transition-state theory on r²SCAN+rVV10 predicts that the reaction O-BMe2* + NH3 → O-BMe(NH2)* + CH4 (co-reactant's ligand exchange; following O-H* + BMe3 → O-BMe2* + CH4; the grafted B is bonded to one O of the surface) on α-cristobalite SiO2(101) surface with 4.9 single silanol groups/nm² (lateral cell size 1.63 nm²) (remark: this method missed its lab check on barriers) has a decadic logarithm of the unimolecular rate constant (s⁻¹) for reaction of the adsorbed complex at 300 °C of -1.2 and a decadic logarithm of the unimolecular rate constant (s⁻¹) for reaction of the adsorbed complex at 400 °C of 0.7.